Computed values

We ran DFT (PBE) on CGeSi₆(11-20) surface [P3m1] (slab thickness = 9.2 Å) and found that its average nearest-neighbor distance ⟨d_NN⟩ is 2.178 Å, its slab thickness between the outermost nuclei is 8.342 Å and its shortest interatomic distance is 1.797 Å.